When the (110) surface of titanium cobalt nickel silicide Ti3Co2NiSi3 (Amm2) (thickness t = 5.2 Å) is calculated with GGA-PBE, the work function φ is 4.1 eV. We ran GGA-PBEsol on a sheet of Nb2SSe3 and found that its lattice parameter a is 3.383 Å, its unit cell dimension b is 5.877 Å, its average nearest-neighbor distance is 2.512 Å, its z_max − z_min of the atomic positions is 3.401 Å and its average distance between Se and its 3 nearest neighbours is 2.593 Å.